DFT results

CH3OH* → CH3O* + H* on EtCp-precovered Ru(0001) (1.3 EtCp/nm²), cell cross-section 1.59 nm^2 / optB88-vdW//rev-vdW-DF2 (remark: the same calculation in rev-vdW-DF2 missed its lab check on clean surfaces' barriers; the clean surface's cell may differ in width) / ETS(covered) − ETS(clean), both relative to the gas phase: -0.11 eV
reaction Mo((CH3)3CN)2(N(CH3)2)2* → Mo((CH3)3CN)2(CH3NCH2)(N(CH3)2)* + H* on Mo(110) precovered with 3.4 N(CH3)2 per nm², cell cross-section 1.75 nm^2 / rev-vdW-DF2 (remark: this method missed its lab check on clean surfaces' barriers; the layer rearranges into a higher form than its reference, and a lower one may exist; it binds differently on the clean surface) / ETS(covered) − ETS(clean), both relative to the gas phase: 4.73 eV
Rh(CH2CHCH2)3* → Rh(CH2CHCH2)2* + CH2CHCH2* on Rh(111) precovered with 12.7 H atoms/nm², cell cross-section 1.57 nm^2 / rev-vdW-DF2 (remark: this method missed its lab check on clean surfaces' barriers; the clean surface was searched harder than the layer; DFT didn't follow the whole path; the clean surface's value is doubtful) / ETS(covered) − ETS(clean), both relative to the gas phase: -0.02 eV